crystal, symmetry, theory, excess of the least direct gap over the band gap by DD-r2SCANH [eV]
Na₅(CN₂)₂(N₃), I4/mmm, DD-r2SCANH, 0.00
RbI2Br, Pnma, DD-r2SCANH with spin-orbit coupling, 0.03
CsC2O2, C2/m, DD-r2SCANH with spin-orbit coupling, 0.00
YbClF, P4/nmm, DD-r2SCANH with spin-orbit coupling, 0.00
BiGeAsO6, P312, DD-r2SCANH with spin-orbit coupling, 0.00
beta-strontium bromide, -, DD-r2SCANH with spin-orbit coupling, 0.21
KBr3, Pbca, DD-r2SCANH with spin-orbit coupling, 0.07
CaMgZr2N4, R3m, DD-r2SCANH with spin-orbit coupling, 0.60
LaCd₂SbO₆, R3, DD-r2SCANH with spin-orbit coupling, 0.08
silver aluminum sulfide (AgAlS₂), P4̄m2, DD-r2SCANH with spin-orbit coupling, 0.00
La₂Te₂S, Cmc2₁, DD-r2SCANH with spin-orbit coupling, 0.07
Ca₃Sn₂Se₅, R3̄m, DD-r2SCANH with spin-orbit coupling, 0.00
Cs₂Ge₂Br₃Cl₃, P3m1, DD-r2SCANH with spin-orbit coupling, 0.50
NaMgF3, R3c, DD-r2SCANH, 0.00
Mg₂ZnTeO₆, P1̄, DD-r2SCANH with spin-orbit coupling, 0.04
K₃Ag₃P₂, R3̄m, DD-r2SCANH with spin-orbit coupling, 0.00
Ca₂RhH₇, R3̄m, DD-r2SCANH with spin-orbit coupling, 0.00
MgTeO₄, P2/c, DD-r2SCANH with spin-orbit coupling, 0.11
SrCdGe₂O₆, R3, DD-r2SCANH with spin-orbit coupling, 0.16
Cs₄SnSiP₄, I222, DD-r2SCANH with spin-orbit coupling, 0.43
RBBF (RbBe₂(BO₃)F₂), R3̄c, DD-r2SCANH with spin-orbit coupling, 0.00
AsO2, Pnma, DD-r2SCANH with spin-orbit coupling, 0.25
TlLaSnCl₆, P3, DD-r2SCANH with spin-orbit coupling, 0.00
aluminum tantalate (AlTaO₄), C2/m, DD-r2SCANH with spin-orbit coupling, 0.32